Computed values

Li4MnO6Ti in C2 by r2SCAN+U → C44 54.5 GPa, C55 59.5 GPa, C66 108 GPa, C15 22.0 GPa, C25 -19.4 GPa, C35 0.5 GPa
AgMgScY in F-43m by r2SCAN → bare intraband plasma frequency ħω_p 3.96 eV, lowest plasmon energy 11.16 eV, plasmonic quality factor −ε1/ε2 at 633 nm 0.09, solar absorptance αs (opaque) 46 %, visible light transmittance of a 10 nm film 43 %, ⟨ε2^inter⟩ (800–2500 nm) 22